According to hybrid DFT (HSE06), Cs4K2SbP (P-6m2) has a theoretical Eg of 0.70 eV.